Calculated properties

HfMn2 in R-3m by r2SCAN => L* value 79, CIELAB red-green coordinate a* 1, yellowness (b*) 1, chroma C* 2